Calculated properties

When ZrPd4Zn5 (space group P4/mmm) is calculated with DFT-r2SCAN, the hyperbolic spectral bandwidth Δ(ħω) is 0.00 eV and the mean ε2 over 800–2500 nm (interband only, no Drude term) is 43. When Ca6Al3Si8N18 (space group P1) is calculated with DFT-r2SCAN, the valence band effective density of states N_v at room temperature is 1.6e+20 per cm³, the E(VB) − E(VB−1) in the spin channel of the valence-band maximum is 0.21 eV and the separation of the valence-band edges of the two spin channels is 0.07 eV. We ran r²SCAN+rVV10 on K4HgP2 (space group R-3m) and found that its principal EFG component V_zz at the P site is 5.67 ×10²¹ V/m² and its EFG asymmetry (P) is 0.00. When AsTeSe2 (space group P1) is calculated with r²SCAN+rVV10, the effective mass of electrons is 0.84 m_0. When BaGaBi2 (space group P4/mmm) is calculated with r²SCAN+rVV10, the ρλ figure of merit along the worst transport axis is 37.4 ×10⁻¹⁶ Ω m². When HfTi5C4 (space group C2/m) is calculated with DFT-r2SCAN, the elastic stiffness C46 is 1.9 GPa. When Na14Ba14CaN6 (space group Fm-3m) is calculated with DFT-r2SCAN, the nearest-neighbour bond length d(Ba–N) is 2.48 Å, the nearest-neighbour bond length d(Ca–N) is 2.57 Å and the d_NN(Na–Na) is 3.67 Å. When NiRuP6 (space group C2/m) is calculated with DFT-r2SCAN, the Drude plasma frequency is 1.03 eV, the rms band velocity at the Fermi level is 2.89 ×10⁵ m/s, the product of electrical resistivity ρ and carrier mean free path λ is 146 ×10⁻¹⁶ Ω m², the lowest Drude plasma frequency is 0.76 eV, the Drude plasma energy (maximum over directions) is 1.30 eV and the resistivity scaling figure of merit ρλ for the best axis is 96.5 ×10⁻¹⁶ Ω m². When Bi4GeTe6S (space group P-3m1) is calculated with DFT-HSE06, the calculated E_g^dir is 0.76 eV and the calculated E_g (with SOC) is 0.00 eV. We ran r²SCAN+rVV10 on Ba7B4Se13 (space group C2/c) and found that its mean Ba Bader volume is 27.2 Å3, its mean B Bader volume is 7.8 Å3 and its mean Se Bader volume is 36.0 Å3. When C6H4HgN4S2 (space group C2/c) is calculated with r²SCAN+rVV10 shifted to the HSE06 gap, the absorption threshold for vertical transitions at α = 1 μm⁻¹ is 3.72 eV, the calculated absorption onset relative to the band gap is 0.23 eV, the absorption threshold for vertical transitions at α = 10 μm⁻¹ is 4.72 eV, the 589 nm absorption coefficient due to k-conserving transitions is 0.00 per μm and the maximum theoretical PV efficiency for a 0.5-micrometer-thick absorber (direct absorption only) is 0.5 %. When K2RhAgH6 (space group P-3m1) is calculated with DFT-r2SCAN, the hole effective mass m_h* in the (001) plane is 4.0 m_0 and the effective mass of holes in the c direction is 0.76 m_0. When MgCrSn4 (space group I4/mcm) is calculated with DFT-r2SCAN, the absolute local spin moment on Cr including SOC is 3.40 μ_B. When Y7Ir2S2 (space group Imm2) is calculated with DFT-r2SCAN, the shear modulus is 36.4 GPa, the E is 93.7 GPa, the negative ratio of transverse to axial strain is 0.29, the theoretical density is 6.71 g cm⁻³, the bulk modulus under hydrostatic loading is 72.0 GPa and the universal anisotropic index is 0.41. When BaY2Si3O10 (space group P2_1/m) is calculated with DFT-r2SCAN, the number of 5p electrons per barium atom in filled states is 5.9, the Ba 5p-band center vs. VBM (occupied states) is -10.32 eV, the number of 4d electrons per yttrium atom in filled states is 1.1, the Y 4d-band center vs. VBM (occupied states) is -2.76 eV, the number of 3p electrons per silicon atom in filled states is 0.9 and the Si 3p-band center vs. VBM (occupied states) is -3.96 eV. We ran DFT-r2SCAN on K2Mg(SO4)2·2H2O (space group P-1) and found that its calculated E_g^dir is 6.18 eV. We ran DFT-r2SCAN on Ca4Pd3Zn (space group Pmm2) and found that its imaginary part of the interband dielectric function at 3 eV is 6.3 and its imaginary part of the interband dielectric function at 5 eV is 4.1. When Tl3ThF7 (space group Cm) is calculated with DFT-r2SCAN, the density-of-states mass of conduction electrons is 1.8 m_0, the effective density of states at the conduction band edge at room temperature is 6.1e+19 per cm³, the energy of the next conduction band above the lowest one is 0.54 eV, the hole effective mass is 3.6 m_0, the valence band DOS mass is 6.7 m_0 and the valence band effective density of states N_v at room temperature is 4.4e+20 per cm³. When AgAsO3 (space group C2/m) is calculated with DFT-r2SCAN, the effective mass of holes at an angle of 12° to [101] is 0.50 m_0, the effective hole mass m_h parallel to [10−1] is 2.8 m_0 and the b-axis hole mass m_h,b is 15 m_0. When Sc2OsZn (space group P4/mmm) is calculated with DFT-r2SCAN, the principal EFG component V_zz at the Sc site is 0.39 ×10²¹ V/m², the EFG asymmetry (Sc) is 0.00, the magnitude of the Sc quadrupole coupling constant is 2.07 MHz, the highest Sc NQR frequency is 0.443 MHz, the principal EFG component V_zz at the Zn site is -0.52 ×10²¹ V/m² and the EFG asymmetry (Zn) is 0.00. We ran DFT-HSE06 on Rb2IrCl6 (space group Fm-3m) and found that its calculated band-gap energy is 1.0 eV. We ran r²SCAN+rVV10 on YAuSnSe3 (space group Pnma) and found that its nearest-neighbour bond length d(Au–Se) is 2.43 Å, its nearest-neighbour bond length d(Sn–Se) is 2.77 Å and its nearest-neighbour bond length d(Y–Se) is 2.81 Å. When LaCuP (space group P-6m2) is calculated with DFT-r2SCAN, the number of 3p electrons per phosphorus atom in filled states is 3.9 and the centre of gravity of the occupied P 3p states with respect to the Fermi energy is -3.67 eV. When Y2ScGa9 (space group P4/mmm) is calculated with DFT-r2SCAN, the elastic stiffness C11 is 131 GPa, the elastic stiffness C12 is 46.8 GPa, the elastic stiffness C13 is 47.7 GPa, the elastic stiffness C33 is 130 GPa, the elastic stiffness C44 is 39.9 GPa and the elastic stiffness C66 is 39.0 GPa. When Sr7Sb3O2 (space group I4/mmm) is calculated with r²SCAN+rVV10, the L* (CIELAB colour) is 56, the a* is -3, the b* (CIELAB color) is -14 and the colour coordinate C* (CIELAB) is 14. We ran DFT-r2SCAN on Li3AgS2 (space group Ibam) and found that its number of 4d electrons per silver atom in filled states is 9.7, its Ag 4d-band center vs. VBM (occupied states) is -3.69 eV, its number of 3p electrons per sulfur atom in filled states is 5.3 and its S 3p-band center vs. VBM (occupied states) is -2.09 eV. We ran DFT-r2SCAN on Sc5PdGa2 (space group I4/mcm) and found that its magnitude of the Ga quadrupole coupling constant is 15.0 MHz and its highest Ga NQR frequency is 8.62 MHz. We ran DFT-r2SCAN on CrN (space group F-43m) and found that its unscreened free-electron (Drude) plasma energy is 5.44 eV, its energy of the lowest plasmon mode is 4.66 eV, its onset of interband transitions is 0.72 eV, its width of the transparency window above the plasmon is 0.00 eV, its plasmonic figure of merit −ε′/ε″ at 633 nm is 0.28 and its α_s (opaque sample) is 41 %. When CsK2BiCl6 (space group C2/c) is calculated with r²SCAN+rVV10, the principal EFG component V_zz at the Cs site is 3.52 ×10²¹ V/m², the EFG asymmetry (Cs) is 0.64, the magnitude of the Cs quadrupole coupling constant is 0.292 MHz and the highest Cs NQR frequency is 0.060 MHz. When Tl5Hg2I4Br5 (space group I4/mcm) is calculated with r²SCAN+rVV10 shifted to the HSE06 gap, the refractive index at 589 nm (E ⊥ c) is 2.51 and the index of refraction for c-polarized light (589 nm) is 2.55. We ran DFT-r2SCAN on Hf8Si (space group I4/mmm) and found that its volume-normalised absorption cross-section of a small spherical particle in water over 400–700 nm is 16 μm²/μm³ and its volume-normalised absorption cross-section of a small spherical particle in water over 700–1350 nm is 4.4 μm²/μm³. When LaIrCuSi2 (space group I-4m2) is calculated with DFT-r2SCAN, the nearest-neighbour bond length d(Cu–Si) is 2.42 Å, the nearest-neighbour bond length d(Ir–Si) is 2.42 Å and the nearest-neighbour bond length d(La–Si) is 3.20 Å.